Simulation summary

| compound | space group | system | theory | lowest optical phonon at the zone centre (negative if imaginary) [cm⁻¹] |
|---|---|---|---|---|
| Ga4As3Sb | Amm2 | - | SevenNet-l3i5 (machine-learned potential) | 58.14 |
| tetragonal ordered Hg₀.₅Zn₀.₅Te | P4̄m2 | in the CdZnTe₂ lattice | revPBE+D3(BJ) | 16.21 |
| orthorhombic Rb₂PbO₂ | P2₁2₁2₁ | - | DFT-PBEsol | 25.68 |
| trigonal ordered Mg₀.₅Zn₀.₅O | P3m1 | -1% uniaxial deformation along [0001] | rigid-ion Morse (force field) | 140.0 |
| CuPt-ordered InGaP2 | R3m | at 0.5 GPa | DFT-PBEsol | 61.52 |
| trigonal tellurium | - | - | PBEsol+D3(BJ) | 80.06 |
| AlB2-type titanium diboride | - | - | DFT-PBEsol | 525.6 |
| tetragonal Lu₂ScAlO₆ | I4/m | - | MACE-MPA-0 (machine-learned potential) | -236.6 |